First-principles data

triclinic TiYO3 (P1) by r2SCAN+U => shear modulus 65 GPa, Young's modulus 170 GPa
cubic PdNiSr2H6 (Fm-3m) by r2SCAN => shear modulus 31 GPa, Young's modulus 82 GPa
tetragonal Ni3As (I-4) by r2SCAN => shear modulus 44 GPa, Young's modulus 123 GPa
hexagonal Sn3Li8Na4Sb (P63mc) by r2SCAN => shear modulus 15 GPa, Young's modulus 38 GPa
monoclinic Ti3ZrHg2Ca2O12 (P21/c) by r2SCAN => shear modulus 97 GPa, Young's modulus 248 GPa
triclinic V5Cr2Li5O12 (P1) by r2SCAN+U => shear modulus 105 GPa, Young's modulus 256 GPa
orthorhombic LaO3 (Cmcm) by r2SCAN+rVV10 => shear modulus 44 GPa, Young's modulus 116 GPa
trigonal Nb3TeIBr3Cl3 (P3m1) by r2SCAN+rVV10 => shear modulus 15 GPa, Young's modulus 38 GPa